| Compound | Symmetry | System | Theory | Magnetic moment of K in the lowest-energy state [Bohr magnetons] | Defect relaxation volume in the ground state [Å3] | Nearest potassium-tantalum separation in the lowest-energy state [angstrom] | Nearest potassium-aluminum separation in the lowest-energy state [angstrom] |
|---|---|---|---|---|---|---|---|
| Ta2AlC | #194 | vacancy-assisted potassium migration, substituting for Al, as a complex with a vacant Al site | r2SCAN meta-GGA | 0 | 11.0 | 2.53 | 2.95 |